Calculated properties

With r2SCAN+U, we obtain for Cs2MgMnF6 [P4/mmm] a density ρ of 4.93 g/cm^3.
With r2SCAN, we obtain for ScCoSb [Pnma] (no spin) a density ρ of 7.04 g/cm^3, a cohesive energy of the solid of 4.35 eV per atom and a density of states at the Fermi level of 1.00 per eV per atom.
Calculations on Bi2SnO2F4 [Cmcm] with PBE yield a density ρ of 7.02 g/cm^3 and a cohesive energy of the solid of 4.06 eV per atom.
With PBE, we obtain for Hf2Ni [Fddd] a density ρ of 12.77 g/cm^3, an energy relative to the most stable decomposition products of 14 meV/atom, a cohesive energy of the solid of 6.18 eV per atom and a density of states at the Fermi level of 1.11 per eV per atom.
Measurements on CuMn2O4 (Fd-3m) find a density of 5.01 g/cm³. Calculations on copper manganite (CuMn2O4) [Imma] with r2SCAN yield a density ρ of 5.48 g/cm^3 and an energy relative to the most stable decomposition products of 7 meV/atom.
With r2SCAN, we obtain for Zr4Bi3 [I-43d] a density ρ of 9.58 g/cm^3, an energy relative to the most stable decomposition products of 46 meV/atom, a cohesive energy of the solid of 4.65 eV per atom and a density of states at the Fermi level of 0.75 per eV per atom.
Calculations on RbRhHg3 [P63/mmc] with r2SCAN+rVV10 yield a density ρ of 10.28 g/cm^3, an energy relative to the most stable decomposition products of 88 meV/atom, a cohesive energy of the solid of 1.88 eV per atom and a density of states at the Fermi level of 0.27 per eV per atom.
Calculations on LiMoO2 [Fd-3m] with r2SCAN+U yield a density ρ of 5.48 g/cm^3 and an energy relative to the most stable decomposition products of 6 meV/atom.
With r2SCAN, we obtain for GaRuO4 [I41md] a density ρ of 6.30 g/cm^3 and a cohesive energy of the solid of 4.88 eV per atom.
Calculations on lithium hexafluoroferrate (Li3FeF6) [P21/c] with r2SCAN+U yield a density ρ of 3.23 g/cm^3 and an energy relative to the most stable decomposition products of 21 meV/atom.
With vdW-DF3-opt2, we obtain for LuBiSe3 [P21/m] a density ρ of 7.39 g/cm^3 and an energy relative to the most stable decomposition products of 34 meV/atom.
With r2SCAN, we obtain for Y2Fe2Br [P63/mmc] a density ρ of 5.65 g/cm^3, an energy relative to the most stable decomposition products of 42 meV/atom, a cohesive energy of the solid of 4.34 eV per atom and a density of states at the Fermi level of 0.36 per eV per atom.
Calculations on Cs4CoNiP4 [C2/m] with r2SCAN+rVV10 yield a density ρ of 4.41 g/cm^3, an energy relative to the most stable decomposition products of 41 meV/atom and a cohesive energy of the solid of 3.26 eV per atom.
As measured, Rb2Mn3S4 (Ibam) has a density of 3.42 g/cm³ (orthorhombic, Cs2Mn3S4 type, single crystal, X-ray). Calculations on Rb2Mn3S4 [Ibam] with r2SCAN yield a density ρ of 3.47 g/cm^3, an energy relative to the most stable decomposition products of -77 meV/atom and a cohesive energy of the solid of 3.87 eV per atom.
Calculations on Pb2ThO4 [P4/nmm] with r2SCAN yield a density ρ of 9.16 g/cm^3, an energy relative to the most stable decomposition products of 17 meV/atom and a cohesive energy of the solid of 5.77 eV per atom.
With LDA, we obtain for Cu2MgO4 [P2/c] a density ρ of 4.91 g/cm^3 and a density of states at the Fermi level of 0.13 per eV per atom.
Calculations on BaFe2(PO4)2 [C2] with r2SCAN yield a density ρ of 3.88 g/cm^3, an energy relative to the most stable decomposition products of 40 meV/atom and a cohesive energy of the solid of 5.51 eV per atom.
Measurements on NaMnTe2 (P3m1) find a density of 4.068 g/cm³ (single crystal, X-ray density, single-crystal X-ray diffraction). Calculations on NaMnTe2 [P-3m1] with r2SCAN yield a density ρ of 5.10 g/cm^3, an energy relative to the most stable decomposition products of 28 meV/atom, a cohesive energy of the solid of 2.93 eV per atom and a density of states at the Fermi level of 0.54 per eV per atom.
Calculations on lithium calcium silicate (Li2CaSiO4) [I-42m] with r2SCAN+U yield a density ρ of 2.97 g/cm^3 and an energy relative to the most stable decomposition products of -19 meV/atom.
Calculations on HfCoGe [Pnma] with r2SCAN yield a density ρ of 11.35 g/cm^3, an energy relative to the most stable decomposition products of -75 meV/atom, a cohesive energy of the solid of 5.62 eV per atom and a density of states at the Fermi level of 0.41 per eV per atom.
Calculations on LaZnNS [P3m1] with r2SCAN+rVV10 yield a density ρ of 5.37 g/cm^3 and a cohesive energy of the solid of 4.83 eV per atom.
When K2MnO3 (phase not stated) is measured, the density is 3.071 g/cm³ (298 K). Calculations on K2MnO3 [Cmcm] with r2SCAN+U yield a density ρ of 3.31 g/cm^3.
In experiments on MnCl2·2H2O (C2/m), the density is 2.272 g/cm³ (pycnometry). With r2SCAN+U+rVV10, we obtain for MnCl2·2H2O [C2/m] a density ρ of 2.36 g/cm^3 and an energy relative to the most stable decomposition products of -6 meV/atom.
With r2SCAN+rVV10, we obtain for Bi2Ta3Te5 [I-43m] a density ρ of 10.82 g/cm^3, an energy relative to the most stable decomposition products of 76 meV/atom and a cohesive energy of the solid of 4.52 eV per atom.
Calculations on Lu5IrSb2 [I4/mcm] with r2SCAN yield a density ρ of 10.82 g/cm^3, an energy relative to the most stable decomposition products of 29 meV/atom, a cohesive energy of the solid of 5.19 eV per atom and a density of states at the Fermi level of 0.46 per eV per atom.
Calculations on CsLi3ICl3 [P-62c] with PBE yield a density ρ of 2.32 g/cm^3, an energy relative to the most stable decomposition products of 52 meV/atom and a cohesive energy of the solid of 3.14 eV per atom.
When CuF2 (P21/c) is measured, the density is 4.85 g/cm³. Calculations on copper(II) fluoride (CuF2) [Pbca] with r2SCAN+D4 yield a density ρ of 5.20 g/cm^3 and an energy relative to the most stable decomposition products of 10 meV/atom.
Calculations on RaVN2F4 [I-4m2] with r2SCAN+U yield a density ρ of 5.00 g/cm^3 and an energy relative to the most stable decomposition products of 111 meV/atom.
With r2SCAN+rVV10, we obtain for Bi4Th3O11I2 [Cm] a density ρ of 8.99 g/cm^3 and a cohesive energy of the solid of 5.72 eV per atom.
Calculations on Hf2GeO6 [C2/c] with r2SCAN yield a density ρ of 9.08 g/cm^3, an energy relative to the most stable decomposition products of 82 meV/atom and a cohesive energy of the solid of 6.81 eV per atom.
Calculations on Ir2B3 [R-3m] with r2SCAN yield a density ρ of 13.57 g/cm^3, an energy relative to the most stable decomposition products of 70 meV/atom, a cohesive energy of the solid of 6.70 eV per atom and a density of states at the Fermi level of 0.11 per eV per atom.
Calculations on Y4AsP2 [C2/c] with r2SCAN yield a density ρ of 4.51 g/cm^3, an energy relative to the most stable decomposition products of 24 meV/atom, a cohesive energy of the solid of 5.30 eV per atom and a density of states at the Fermi level of 0.37 per eV per atom.